DFT results

In the lab, MgTe (zincblende, F-43m) shows a band gap of 3.4 eV (direct, low temperature).
Q: What does HSE06+D3 give for NaCl-type MgTe?
A: The calculated E<sub>g</sub> (direct) is 3.132 eV.

Task: estimate the HSEsol result for Mg<sub>3</sub>Cd<sub>2</sub>ZnTe<sub>6</sub> (P-4m2).
Answer: calculated VBM–CBM gap 2.21 eV

Task: estimate the SevenNet-l3i5 (machine-learned potential) result for SnGe<sub>4</sub>Te<sub>5</sub> (C2/m).
Answer: bulk modulus B<sub>0</sub> 47 GPa

Q: What does r²SCAN give for Co<sub>2</sub>AlSi (Fm-3m) (ferromagnetic configuration)?
A: The bulk modulus B<sub>0</sub> is 221 GPa.

Q: What does PBEsol give for Be<sub>2</sub>Mg<sub>3</sub>Se<sub>2</sub>Te<sub>3</sub> (R3m) ((0001) plane strained biaxially by +2%)?
A: The atomic volume is 26.7 Å³ per atom.

Task: estimate the PET-OMat-S (machine-learned potential) result for In5AlN4P2 (P3m1) (+1% uniaxial strain along [11-20]).
Answer: E<sub>strain</sub> 0.434 meV per atom and uniaxial stress (+ tensile, − compressive) 0.813 GPa

Q: What does GW (G0W0@PBEsol) give for C<sub>14</sub>H<sub>6</sub>Br<sub>2</sub>O<sub>2</sub> (P-1)?
A: The calculated E<sub>g</sub> (direct) is 3.005 eV.

Q: What does HSE06 give for Co6PtGe4 (P3m1) (-3% biaxial strain in the (0001) plane) (remark: doubtful: the cell isn't fully relaxed)?
A: The density of states within about 0.4 eV of the Fermi energy is 0.311 states/eV per atom, the DOS spin polarization near E<sub>F</sub> is -13.39 %, the largest atomic spin magnetic moment is 2.058 μ_B, the E<sub>strain</sub> is 63.14 meV per atom and the mean in-plane normal stress in the tension-positive convention is -3.535 GPa.

Q: What does PBEsol+DMFT give for VHf3S4Te4 (P3m1) (+3.6% shear strain between [11-20] and [0001])?
A: The largest persistent d-electron local moment in the paramagnet is 1.258 μ_B, the maximum instantaneous local moment of a d shell is 2.219 μ_B and the quasiparticle mass enhancement 1/Z is 2.117.

Q: What does r²SCAN give for LiZn2ScO4 (Ama2)?
A: The CBM effective mass is 0.43 m_e.

Q: What does r2SCAN+D3(BJ) give for LuHBrI (P-3m1) (P-3m1 ordering, 25% unlike pairs)?
A: The calculated VBM–CBM gap is 3.46 eV.

Task: estimate the rSCAN result for Sc<sub>3</sub>YGaN<sub>5</sub> (Imm2).
Answer: calculated E<sub>g</sub> (direct) 1.233 eV

Task: estimate the HSE06 result for Sn<sub>3</sub>Cd<sub>2</sub>SeTe<sub>4</sub> (R3m).
Answer: density of states within about 0.2 eV of the Fermi energy 0.043 states/eV per atom

Task: estimate the r²SCAN result for Mg<sub>2</sub>Hg<sub>2</sub>ZnSe<sub>5</sub> (I-4m2).
Answer: hole effective mass m<sub>h</sub>* harmonically averaged over directions 0.312 m_e

Task: estimate the BEEF-vdW result for Ti6MnCo (Cmmm) (remark: doubtful: it includes the strain energy of another functional's geometry).
Answer: energy relative to the ordered I4/mmm structure -6.570 meV per atom

Task: estimate the HSE06 result for Rb<sub>2</sub>VBr<sub>2</sub>I<sub>4</sub> (I4/mmm) (remark: doubtful).
Answer: CBM effective mass 2.15 m_e

Task: estimate the LDA result for KNbS<sub>3</sub> (Amm2) (-1.2% [001] uniaxial strain).
Answer: E<sub>strain</sub> 0.587 meV per atom and uniaxial stress (+ tensile, − compressive) -0.607 GPa

Task: estimate the OFR2 result for Hf<sub>2</sub>TiRu (P4/mmm) ((001) plane strained biaxially by +1.5%).
Answer: density of states within about 0.2 eV of the Fermi energy 1.312 states/eV per atom, average v<sub>F</sub> 2.884 10⁵ m/s and mean in-plane normal stress in the tension-positive convention 3.588 GPa

Task: estimate the vdW-DF2 result for TiGeO<sub>4</sub> (I-4) (same cell size and shape as SiGeO<sub>4</sub>).
Answer: calculated VBM–CBM gap 3.73 eV

Q: What does r²SCAN give for NaHg (Pmma) (4 GPa, relaxed from Pmma)?
A: The density of states within about 0.4 eV of the Fermi energy is 0.343 states/eV per atom.

Task: estimate the AM05 result for WAu<sub>3</sub> (Pmmn) (+1.5% [010] uniaxial strain).
Answer: atomic volume 16.4 Å³ per atom

Q: What does PBEsol give for Mo<sub>2</sub>CrMn<sub>3</sub> (R-3m)?
A: The E<sub>f</sub> is -0.05 eV atom⁻¹.

Q: What does PET-OMat-S (machine-learned potential) give for YPd2Sb (P63/mmc)?
A: The elastic modulus C<sub>44</sub> is 36.33 GPa, the Poisson's ratio (Voigt–Reuss–Hill average) is 0.344, the longitudinal acoustic velocity (polycrystalline average) is 4.136 km/s, the v<sub>t</sub> (polycrystal) is 2.018 km/s and the θ<sub>D</sub> from the mean sound velocity is 246.5 K.

Task: estimate the rSCAN result for rock-salt InAs (Fm-3m).
Answer: density of states within about 0.2 eV of the Fermi energy 0.547 states/eV per atom and average v<sub>F</sub> 7.955 10⁵ m/s

Q: What does SOGGA give for ZnSiO<sub>3</sub> ilmenite (+3.6% uniaxial deformation along [0001], cell otherwise fixed)?
A: The E<sub>strain</sub> is 10.10 meV per atom and the uniaxial stress (+ tensile, − compressive) is 9.917 GPa.

Q: What does HISS give for Nb<sub>2</sub>Rh (Fmmm)?
A: The atomic volume is 16.3 Å³ per atom.

Task: estimate the r²SCAN result for Au<sub>2</sub>Pb<sub>5</sub> (R-3m).
Answer: bulk modulus B<sub>0</sub> 53 GPa

Task: estimate the WC result for PtAuPb<sub>2</sub> (P-3m1).
Answer: atomic volume 23.5 Å³ per atom

In experiments on unstrained LiH3O2 (monoclinic, C2/m), the refractive index is 1.46 (at 589 nm, least principal value, 298 K).
Task: estimate the HSE06+BSE result for LiH<sub>3</sub>O<sub>2</sub> (C2/m) ((001) plane strained biaxially by +0.75%).
Answer: binding energy of the first direct exciton 1.302 eV, spectral position of the lowest-energy bright exciton 5.732 eV and real part of the complex refractive index at 589 nm with excitonic effects 1.576

Q: What does r²SCAN give for KNaPH (P3m1)?
A: The CBM effective mass is 0.31 m_e.

Q: What does r²SCAN give for HfZr<sub>3</sub>Mo<sub>2</sub>Si<sub>4</sub> (Amm2)?
A: The unit cell dimension a is 3.783 angstrom, the unit cell dimension b is 9.481 angstrom, the cell parameter along the c axis is 9.470 angstrom, the density ρ is 7.396 g cm⁻³ and the mean nearest-neighbour (NN) spacing is 2.556 angstrom.

Q: What does evGW@r2SCAN give for cubic perovskite KMnCl<sub>3</sub> ((111) plane strained biaxially by -2%)?
A: The calculated VBM–CBM gap is 7.11 eV.